DFT results

At the r2SCAN+rVV10 level, the (100) surface of CuIn2PSe2 (I-4m2) (ending in CuIn2PSe2 over CuIn2PSe2, from the bulk band edges) shows an ionization energy of 4.84 eV.
At the r2SCAN+U level, the (110) betaII-lithium iron silicate surface (outermost layer Fe, subsurface O, from the bulk band edges) shows an ionization energy of 4.48 eV.
At the HSE06 level, the (011) AlCuSeS surface (No. 24) (outermost layer Se, subsurface Al, from the bulk band edges) shows an ionization energy of 6.09 eV.
According to HSE06, the (100) AlYSr2S5 surface (No. 36) (outermost layer AlYSr2S5, subsurface AlYSr2S5, from the bulk band edges) has an ionization energy of 5.78 eV.
According to HSE06, the (111) gamma-germanium(IV) nitride surface (outermost layer a half-occupied layer of Ge, subsurface 4 N, from the bulk band edges) has an ionization energy of 6.42 eV.
At the HSE06 level, the (100) surface of CuAlO(AsO4) (P21/c) (ending in Cu over O, from the bulk band edges) shows an ionization energy of 9.21 eV.
According to r2SCAN, the (011) Ti2PbO5 surface (No. 59) (outermost layer O, subsurface Pb, from the bulk band edges) has an ionization energy of 5.96 eV.
According to HSE06, the (11-20) surface of BaZn2F6 (P-31m) (ending in 2 F over F, from the bulk band edges) has an ionization energy of 9.13 eV.
According to HSE06, the (100) FeBa2Ge2O7 surface (No. 113) (outermost layer Ba, subsurface O and GeO, from the bulk band edges) has an ionization energy of 2.14 eV.
According to HSE06, the (111) surface of CdAl4O7 (C2/c) (ending in O over Cd, Al and O, from the bulk band edges) has an ionization energy of 8.34 eV.
At the HSE06 level, the (01-18) Ge3As2Se6 surface (No. 166) (outermost layer Se, subsurface As, from the bulk band edges) shows an ionization energy of 4.62 eV.
According to r2SCAN, the (110) Y3LaO6 surface (No. 206) (outermost layer YO, subsurface O and Y2O2, from the bulk band edges) has an ionization energy of 5.08 eV.
At the HSE06 level, the (010) ordered InAs0.75P0.25 surface (No. 25) (outermost layer InP, subsurface InAs, from the bulk band edges) shows an ionization energy of 5.31 eV.
At the HSE06 level, the (0001) 12R-AlLiK2F6 surface (outermost layer a half-occupied layer of Li, subsurface KF3, from the bulk band edges) shows an ionization energy of 7.73 eV.
According to HSE06, the (001) CuGd2RbS4 surface (No. 63) (outermost layer S, subsurface Gd, from the bulk band edges) has an ionization energy of 5.64 eV.
At the r2SCAN+U level, the (010) NiAgF3 surface (No. 63) (outermost layer Ag, subsurface 2 F, from the bulk band edges) shows an ionization energy of 5.30 eV.
At the HSE06 level, the (110) Nd2NCl3 surface (No. 60) (outermost layer a half-occupied layer of Cl, subsurface Cl, from the bulk band edges) (remark: 4f levels left out) shows an ionization energy of 6.87 eV.
According to r2SCAN, the (11-1) M'-type gadolinium tantalate surface (outermost layer O, subsurface 2 O, from the bulk band edges) has an ionization energy of 7.40 eV.
According to r2SCAN, the (10-11) HfPdF6 surface (No. 148) (outermost layer a half-occupied layer of Pd, subsurface F, from the bulk band edges) has an ionization energy of 8.41 eV.
When ZnS (phase not stated) is measured, the ionisation energy is 7.5 eV (photothreshold). At the r2SCAN level, the (10-10) facet of zinc(II) sulfide (ZnS) (No. 186) (outermost layer Zn6S6, subsurface Zn7S7, from the bulk band edges) shows an ionization energy of 6.59 eV.
According to r2SCAN, the (110) facet of magnesium indium sulfide (MgIn2S4) (No. 227) (outermost layer a half-occupied layer of S, subsurface a half-occupied layer of In, a half-occupied layer of S and MgInS2, from the bulk band edges) has an ionization energy of 6.88 eV.
According to r2SCAN, the (102) facet of ditellurium pentoxide (Te2O5) (No. 4) (outermost layer O (out of TeO), subsurface Te (out of TeO), O (out of 3 O), O (out of TeO), Te (out of TeO), 2 O (out of 3 O), O (out of TeO), Te (out of TeO) and 3 O, from the bulk band edges) has an ionization energy of 7.72 eV.
At the r2SCAN level, the (10-14) facet of cadmium cyanamide (CdCN2) (No. 166) (outermost layer N, subsurface CdC, from the bulk band edges) shows an ionization energy of 5.62 eV.
At the HSE06 level, the (111) NiLaSb surface (No. 216) (outermost layer a half-occupied layer of La, subsurface Sb, from the bulk band edges) shows an ionization energy of 2.11 eV.
According to r2SCAN, the (011) Pd3As2O8 surface (No. 2) (outermost layer Pd, subsurface 2 O, from the bulk band edges) has an ionization energy of 6.69 eV.
At the HSE06 level, the (110) GaZn2CuS4 surface (No. 121) (outermost layer Zn2S2, subsurface CuGaS2, from the bulk band edges) shows an ionization energy of 6.31 eV.
According to HSE06, the (010) ordered CdTe0.75S0.25 surface (No. 25) (outermost layer CdS, subsurface CdTe, from the bulk band edges) has an ionization energy of 5.67 eV.
At the HSE06 level, the (100) facet of bismuth niobate (BiNbO4) (No. 15) (outermost layer a half-occupied layer of Bi, subsurface O, from the bulk band edges) shows an ionization energy of 5.19 eV.
According to r2SCAN, the (001) surface of BaSeO4 (Pnma) (ending in O over O and Ba, from the bulk band edges) has an ionization energy of 7.62 eV.
At the r2SCAN level, the (110) facet of calcium pyroniobate (Ca2Nb2O7) (No. 36) (outermost layer O, subsurface Nb and O, from the bulk band edges) shows an ionization energy of 6.65 eV.
According to HSE06, the (101) Sn2ZnMgAs4 surface (No. 82) (outermost layer a half-occupied layer of As, subsurface Mg, from the bulk band edges) has an ionization energy of 4.69 eV.
At the r2SCAN level, the (100) low clinoenstatite magnesium metasilicate surface (outermost layer a half-occupied layer of Mg, subsurface O, from the bulk band edges) shows an ionization energy of 5.87 eV.